{"compound": "PdRuTe4", "space_group": "P21/c, monoclinic", "method": "r²SCAN+rVV10", "formation energy [eV per atom]": -0.33}
{"compound": "CaNi2Ga2", "space_group": "I4/mmm, tetragonal", "method": "DFT-r2SCAN", "formation energy [eV per atom]": -0.44}
{"compound": "TlAgTe2", "space_group": "P4/nmm, tetragonal", "method": "r²SCAN+rVV10", "formation energy [eV per atom]": -0.19, "experimental value": "TlAgTe2 (phase not stated): formation enthalpy = -0.185 eV/atom (298 K, EMF)"}
{"compound": "LaAsS", "space_group": "Pnma", "method": "r²SCAN+rVV10", "formation energy [eV per atom]": -1.93}
{"compound": "RbIn4", "space_group": "I4/mmm, tetragonal", "method": "DFT-r2SCAN", "formation energy [eV per atom]": -0.24}
{"compound": "PbS", "space_group": "P4/ncc, tetragonal", "method": "r²SCANh", "formation energy [eV per atom]": -0.64, "experimental value": "PbS (Fm-3m): formation enthalpy = -100.4 kJ/mol (298 K)"}
{"compound": "Ca3Mg5F16", "space_group": "C2/c, monoclinic", "method": "r²SCAN+rVV10", "formation energy [eV per atom]": -4.01}
{"compound": "LaMgPO", "space_group": "P4/nmm", "method": "DFT-HSE06", "formation energy [eV per atom]": -2.16}
{"compound": "BaAc2GeSe2", "space_group": "Pmma, orthorhombic", "method": "r²SCAN+rVV10", "formation energy [eV per atom]": -1.87}
{"compound": "Y3Ni2RhSb3", "space_group": "I-4m2", "method": "DFT-r2SCAN", "formation energy [eV per atom]": -1.00}
{"compound": "K2Nb(O2)F5", "space_group": "Cmcm, orthorhombic", "method": "r²SCAN+rVV10", "formation energy [eV per atom]": -2.88}
{"compound": "ZrPdAs", "space_group": "Pmmn, orthorhombic", "method": "DFT-r2SCAN", "formation energy [eV per atom]": -1.00}